According to RPBE//rev-vdW-DF2, the reaction CH3CH* + O* → CH3C* + OH* on Rh(211) has an activation energy relative to the separately adsorbed reactants of 1.46 eV.
At the optB88-vdW//rev-vdW-DF2 level, the elementary step CH3C(O)NCH2* + O* → CH3C(O)NCH* + OH* on Ru(0001) (remark: the same calculation in rev-vdW-DF2 missed its lab check) shows an activation energy relative to the separately adsorbed reactants of 1.74 eV.
At the RPBE//rev-vdW-DF2 level, the elementary step MoO2Cl2* + Si* → MoO2Cl* + SiCl* on Mo(321) shows an activation energy relative to the separately adsorbed reactants of 0.98 eV.